First-principles data

Q: What does DD-PBE0 on HSE06 geometries give for a Hf atom occupying an Al lattice site adjacent to a Ca atom occupying an Al lattice site in w-AlN (charge -1, spin 1/2, about C1 symmetry, nucleus: Al with 4 N at 1.87 to 1.90 Å, 5.33 Å from the atom with the most spin)?
A: The ²⁷Al nuclear quadrupole coupling constant (NQCC) is 2.26 MHz and the spin-up minus spin-down electron count in the atom's Voronoi cell is 0.009 electrons.